First-principles data

Sc2TiZnC (P4/mmm) / MACE-MPA-0 (machine-learned potential) / compression modulus: 93 GPa
Pd2InGa (P4/mmm) / DFT-PBEsol / compression modulus: 143 GPa
orthorhombic Cd2MgSeTe2 (Imm2) / PET-OMAD-S (machine-learned potential) / compression modulus: 42 GPa
trigonal MgCd3Zn2S6 (P3m1) / PET-MAD-S 1.6 (machine-learned potential) / compression modulus: 63 GPa
tetragonal CaFI (P4/nmm) / DFT-PBEsol / compression modulus: 19 GPa
monoclinic SiMoO5 (C2/c) / SevenNet-0 (machine-learned potential) / compression modulus: 64 GPa
trigonal Ca3Mg2Cu2As4 (P-3m1) / PET-OMat-S+D3(BJ) (machine-learned potential) / compression modulus: 63 GPa
tetragonal BaZr2As2 (I4/mmm) / PET-MAD-S 1.6 (machine-learned potential) / compression modulus: 54 GPa
monoclinic Ca5Te3SSe (Cm) / SevenNet-0 (machine-learned potential) / compression modulus: 42 GPa
Sr2Zn2Al (Immm) / DFT-PBEsol / compression modulus: 37 GPa
tetragonal HfZr2SiO8 (I-42m) / SevenNet-0 (machine-learned potential) / compression modulus: 213 GPa
orthorhombic La3PAs2 (Immm) / DFT-HSE06 / compression modulus: 72 GPa